{"formula": "wurtzite GaN", "sg": "P63mc", "case": "interstitial Ag, charge +2, spin 1/2, about Cs symmetry, nucleus: Ga with 4 N at 1.88 to 2.03 Å and 1 Ag at 2.53 Å, 4.24 Å from the atom with the most spin, mean of 2 alike", "xc": "HSE06", "remark": "the isotropic part lacks core polarization", "smallest-magnitude principal value of the ⁶⁹Ga hyperfine tensor [MHz]": -7.95, "⁶⁹Ga principal hyperfine coupling constant (second largest in magnitude) [MHz]": -9.78, "largest-magnitude principal value of the ⁶⁹Ga hyperfine tensor [MHz]": -9.97}